First-principles data

Task: estimate the r2SCAN+rVV10 result for La2AuAlSe5 [Cmc21].
Answer: ΔH<sub>f</sub> -1.54 eV/atom

Task: estimate the r2SCAN+U result for CrZnY<sub>2</sub>O<sub>6</sub> [P-1, no. 2].
Answer: ΔH<sub>f</sub> -2.89 eV/atom

Q: What does r2SCAN+rVV10 give for Co5PtTe12 [C2/m]?
A: The ΔH<sub>f</sub> is -0.20 eV/atom.

Q: What does r2SCAN+rVV10 give for BaSn6Te8 [P-3]?
A: The ΔH<sub>f</sub> is -0.42 eV/atom.

Task: estimate the r²SCAN result for Ru<sub>2</sub>Ta<sub>6</sub>Ti [C2/m, no. 12].
Answer: ΔH<sub>f</sub> -0.30 eV/atom

Task: estimate the r²SCAN result for In<sub>3</sub>Ir<sub>2</sub>TiHf<sub>2</sub> [Amm2, no. 38].
Answer: ΔH<sub>f</sub> -0.65 eV/atom

Task: estimate the r²SCAN result for La2ZnPdO6 [P21/c].
Answer: ΔH<sub>f</sub> -2.42 eV/atom

Task: estimate the r²SCAN result for Ni<sub>9</sub>V<sub>2</sub>Ti [P4/mmm, no. 123].
Answer: ΔH<sub>f</sub> -0.25 eV/atom

Q: What does r2SCAN+U give for Fe<sub>2</sub>ScO<sub>5</sub>B [Pbam, no. 55]?
A: The ΔH<sub>f</sub> is -2.53 eV/atom.

Task: estimate the r²SCAN result for Al<sub>4</sub>V<sub>5</sub> [I4/mmm, no. 139].
Answer: ΔH<sub>f</sub> -0.21 eV/atom

Task: estimate the r²SCAN result for Zn<sub>11</sub>PdMg<sub>17</sub> [Cm, no. 8].
Answer: ΔH<sub>f</sub> -0.12 eV/atom

Task: estimate the r2SCAN+rVV10 result for Sc6C2I11 [P-1].
Answer: ΔH<sub>f</sub> -1.31 eV/atom

Task: estimate the r²SCAN result for TcYbSi<sub>2</sub>O<sub>7</sub> [C2, no. 5].
Answer: ΔH<sub>f</sub> -2.74 eV/atom

Task: estimate the r2SCAN+rVV10 result for Ga<sub>2</sub>InTe<sub>4</sub> [P-42m, no. 111].
Answer: ΔH<sub>f</sub> -0.30 eV/atom

Q: What does r²SCAN give for In<sub>4</sub>Mg<sub>7</sub>Sr<sub>3</sub> [C2/m, no. 12]?
A: The ΔH<sub>f</sub> is -0.31 eV/atom.

Q: What does r²SCAN give for CuPtPdGe [F-43m, no. 216]?
A: The ΔH<sub>f</sub> is -0.28 eV/atom.